revPBE predicts that a S substitutional on N (next to 1 Ge and 2 Si) in ordered Ge1.5Si1.5N4 (P-6, #174) (substitution level 1/24) (remark: doubtful: it includes the strain energy of another functional's geometry) has a substitution energy of 3.7 eV.
SevenNet-0 (machine-learned potential) gives the Al4PAs2Sb(010) surface (Cm, #8) (10.2 Å thick) a surface energy of 0.6 J/m².
LDA predicts that the (11-20) surface of CdHgSTe (R3m) (8.7 Å film) has an ionization potential of 5.6 eV.
r²SCAN gives a neutral Si antisite on the Ge site in ordered IrSi0.25Ge0.75 (R3, #146) (32-atom supercell) a mean outward shift of the defect site's first shell of neighbours of -0.029 Å and a largest shift of a host atom of 0.067 Å.
PBEsol predicts that the Ce2BiO2(101) surface (I4/mmm, #139) (7.6 Å thick) has a theoretical band gap of 0.0 eV.
PBE predicts that the β-TaNO(001) surface (5.2 Å thick) has a mean distance to the nearest neighbour of 1.929 Å, a distance between the film's outermost nuclei of 4.545 Å and a shortest distance between two atoms of 1.909 Å.
r²SCAN gives the ordered Hg0.5Zn0.5Te(11-20) surface (R3m, #160) (4.4 Å thick) a theoretical band gap of 1.9 eV.
PBE gives the CsCl-type SiCo(110) surface (9.8 Å thick) a mean distance to the nearest neighbour of 2.350 Å, a distance between the film's outermost nuclei of 8.063 Å and a shortest distance between two atoms of 2.291 Å.
PBE predicts that the IrPt(100) surface (C2/m, #12) (4.5 Å thick) has a work function of 5.5 eV.
PBEsol predicts that RhCo (C2/m) has a volume of 12 Å³ per atom.
r²SCAN predicts that a neutral W vacancy (next to 6 Te) in WSTe (P-6m2) (under -1.2% of biaxial strain in the (0001) plane, 24-atom cell, from the pure elements) (remark: doubtful: it includes the strain energy of another functional's geometry) has a formation energy of 2.0 eV.
r2SCAN+rVV10 gives a Sn substitutional on Si in Nb4FeSi (P4/mcc, #124) (substitution level 1/4) a density of states within about 0.4 eV of the Fermi level of 0.917 states/eV per atom.
r²SCAN gives the ZrPtSi2(100) surface (Pmn2_1, #31) (8.1 Å thick) (remark: doubtful: it includes the strain energy of another functional's geometry) a surface energy of 1.2 J/m².
PET-OMAD-S (machine-learned potential) predicts that the TiGeSi(010) surface (Fdd2, #43) (8.6 Å thick) has a surface energy of 1.8 J/m².
PBE gives a neutral Nb vacancy in NaLiTaNbO6 (R3) (40-atom cell) a theoretical widest gap near the Fermi level of 2.126 eV and a theoretical gap between filled and empty levels of 0.270 eV.
r²SCAN gives SrEuSi4 (I-4m2) (remark: doubtful) a density of states within about 0.4 eV of the Fermi level of 0.844 states/eV per atom.
PBEsol gives SRO (SrRuO3) (I4/mcm, #140) a formation energy of -1.9 eV per atom.
PBE+D3(BJ) predicts that the (11-20) surface plane of pilsenite (Bi4Te3) (R-3m, #166) (6.7 Å thick) (remark: doubtful: it includes the strain energy of another functional's geometry) has a surface energy of 0.6 J/m².
SevenNet-l3i5+D3(BJ) (machine-learned potential) predicts that BaSr3Sn4O8 (P1) has a bulk modulus of 47 GPa.
Experimentally, HfTiO4 (orthorhombic, Pbcn) has an optical gap of 3.42 eV (film, as deposited, indirect allowed transition, XPS Hf:Ti 0.48:0.52, optical absorption). B3LYP gives a neutral Ti vacancy in HfTiO4 (I-4m2) (30-atom cell) (remark: doubtful) a theoretical widest gap near the Fermi level of 2.795 eV.
MACE-MPA-0 (machine-learned potential) gives neutral interstitial Sr in strontium dialuminate (SrAl4O7) (C2/c, #15) (24-atom host supercell, chemical potentials taken from the elemental phases) a formation energy of 2.9 eV.
SevenNet-0 (machine-learned potential) predicts that PrScAgZn (P4mm, #99) has a bulk modulus of 58 GPa.
r²SCAN predicts that AgCu2Sn (P21/m) has a density of states within about 0.4 eV of the Fermi level of 0.233 states/eV per atom.
LDA gives a C substitutional on B (3-fold site) in Ru2B3 (P6_3/mmc, #194) (C doping level: 16.7%) a density of states within about 0.4 eV of the Fermi level of 0.475 states/eV per atom.